First-principles data

lithium gallium selenide [Ama2] | revPBE (remark: doubtful: it includes the strain energy of another functional's geometry) | energy relative to the I-42d ordering 53.84 meV/atom
cubic perovskite potassium manganese fluoride [Pm-3m] | r²SCAN (remark: not the ground state) | incompressibility 75 GPa; vs experiment: bulk modulus = 64.89 GPa (cubic perovskite, 298 K, adiabatic, from single-crystal elastic constants, ultrasonic pulse)
hafnium germanate [P-4m2] | GW (G0W0@PBE) | computed minimum direct band gap 2.060 eV
fluorite ceria, +1.5% uniaxial strain along [111] | PET-OMat-S (machine-learned potential) | strain energy per atom 1.223 meV/atom | σ_uniaxial (tensile > 0) 1.924 GPa
KNaH2Te2 [Pm] | PBE+D3 | computed minimum direct band gap 2.168 eV
vanadium monoselenide [P6_3/mmc] | r²SCAN (remark: not the ground state) | magnetization M 1.39 μB per atom
Hf3Si3N8 [R3] | PBEsol | average volume per atom 11.5 Å^3/atom
barium aluminum titanium oxide (BaAl2TiO6) [P4/mmm], at 1.5 GPa | r²SCAN | computed minimum direct band gap 1.065 eV